formula  symmetry  system  functional  result  experiment
orthorhombic Zr2Ga2SiTe  Cmcm  -  r²SCAN+rVV10  cell volume per atom 19.5 Å³ per atom  -
tetragonal RhPb2  I4/mcm  (100)-oriented surface  r²SCAN+rVV10  surface formation energy 0.81 J/m²  -
NV⁻ in 3C-SiC with back Sn at (−0.8, −0.8, 0)% strain  -  -  Ours   (PBE, 216 sites)  D value 1048 MHz; isotropic part of the ¹³C hyperfine tensor at C1 82.7 MHz; anisotropic hyperfine constant b of ¹³C at C1 21.7 MHz  -
monoclinic LaCuC  C2/m  (11-1)-oriented surface  r²SCAN  surface formation energy 1.00 J/m²  -
tetragonal PaGeSe  I4/mmm  (001)-oriented surface  r²SCAN+rVV10  surface formation energy 0.68 J/m²  -
monoclinic Na3Sm2Er3Cl18  Pm  -  r²SCAN+rVV10  theoretical density 4.26 g/cm³; decomposition energy (negative if stable) 49 meV per atom  -
monoclinic Li2HfO3  C2/c  -  r²SCAN  theoretical density 6.69 g/cm³; decomposition energy (negative if stable) -23 meV per atom; cohesion energy 6.01 eV per atom  Li2HfO3 (Cc): density = 6.54 g/cm³ (directly measured, not X-ray density)
CaLuInO4  Imma  -  r²SCAN  cell volume per atom 14.6 Å³ per atom  -
CaCuSi  P63/mmc  -  r²SCAN  cell volume per atom 20.1 Å³ per atom  -
ZnTe:P (N_P = 10^16.75 cm⁻³, T_growth = 700 °C, anion share = 0.2)  -  -  Ours   (r²SCAN)  log10 of the hole concentration in cm⁻³ 17.15; μ − μ_sat -1.22 eV  -
Heusler YbPd2Pb  -  -  LDA  cell volume per atom 18.6 Å³ per atom  -
Pd/Rh(100) grown at 600 K with a flux of 7 ML s⁻¹  -  -  PBE barriers and bonds in kinetic Monte Carlo  log10 island density (cm^-2) 12.19; exposed seed area fraction after 1 ML of deposition 2.72 %  -